We ran HSE06 on Cu2Rh5Mn (space group I4/mmm) and found that its mean density of states in a window of roughly ±0.2 eV centred on EF is 0.634 states/eV per atom, its spin polarization near the Fermi level is 28.37 % and its largest on-site spin moment is 4.242 Bohr magnetons.
We ran optPBE-vdW on MoHfSnSe6 (space group P3m1) and found that its mean density of states in a window of roughly ±0.2 eV centred on EF is 0.238 states/eV per atom.
When BaPt3Ge (space group I4mm) (on the lattice of BaAu3Ge) is calculated with SCAN, the mean density of states in a window of roughly ±0.2 eV centred on EF is 0.627 states/eV per atom.
When GaRu2Fe (space group Fm-3m) (at 6 GPa) is calculated with r²SCAN, the mean density of states in a window of roughly ±0.2 eV centred on EF is 0.776 states/eV per atom, the average vF is 3.390 10⁵ m/s, the spin polarization near the Fermi level is 65.52 %, the G_VRH is 125.6 GPa, the Hill-averaged Young's modulus is 325.7 GPa and the elastic constant C11 is 377.1 GPa.
When Al2FeVMn2Ti2 (space group P-4m2) is calculated with vdW-DF-C09 (remark: doubtful), the mean density of states in a window of roughly ±0.2 eV centred on EF is 1.167 states/eV per atom, the spin polarization near the Fermi level is 8.44 % and the largest on-site spin moment is 2.410 Bohr magnetons.
We ran r2SCAN+D3(BJ) on GaTa2Se2 (space group R-3m) (-0.75% (0001) biaxial strain) and found that its mean density of states in a window of roughly ±0.2 eV centred on EF is 0.426 states/eV per atom, its energy relative to the unstrained structure is 1.349 meV/atom and its mean in-plane stress σ∥ (positive = tensile) is -1.391 GPa.
We ran PBEsol on MgNbCu4 (space group F-43m) and found that its mean density of states in a window of roughly ±0.2 eV centred on EF is 0.814 states/eV per atom.
We ran WC on Co3RuNb2 (space group R-3m) (+3% (0001) biaxial strain) and found that its mean density of states in a window of roughly ±0.2 eV centred on EF is 1.639 states/eV per atom.
We ran WC on eta-Sn4Au (space group Ccce) (under uniaxial strain of +1% in the [010] direction) and found that its mean density of states in a window of roughly ±0.2 eV centred on EF is 0.450 states/eV per atom.
We ran r2SCAN+rVV10 on Fe3V (space group I4/mmm) (same cell size and shape as VPt3) (remark: doubtful) and found that its mean density of states in a window of roughly ±0.2 eV centred on EF is 1.148 states/eV per atom, its average vF is 2.441 10⁵ m/s, its spin polarization near the Fermi level is -54.81 % and its largest on-site spin moment is 2.988 Bohr magnetons.
We ran PBEsol on Al2Co4FeCr (space group R-3m) and found that its mean density of states in a window of roughly ±0.2 eV centred on EF is 0.599 states/eV per atom, its spin polarization near the Fermi level is 94.22 % and its largest on-site spin moment is 2.681 Bohr magnetons.
When PtCoRhTa (space group Pmmm) is calculated with LDA (VWN), the mean density of states in a window of roughly ±0.2 eV centred on EF is 0.760 states/eV per atom, the average vF is 2.823 10⁵ m/s, the spin polarization near the Fermi level is -1.80 % and the largest on-site spin moment is 0.222 Bohr magnetons.